dehydrated a-SiO2 (strained, exposed Si sites, 1.4 free OH nm⁻²), I atom (in HfI4; bonded to Hf, and to Si of the surface) of reacted HfI4 (inserted into a surface Si-O bond), coverage 0.69 per nm²
functional: r2SCAN on r2SCAN+rVV10 geometries
remark: one small patch, and a learned potential made the glass; the surface is metastable, as it has a lower form; other products may be lower
ground-state Bader charge of I: -0.53 e
QTAIM charge of I in the presence of the core hole, including the hole's charge: 0.08 e
ΔN_Bader of the adsorbate (core-hole state minus ground state, overestimates charge transfer): 0.23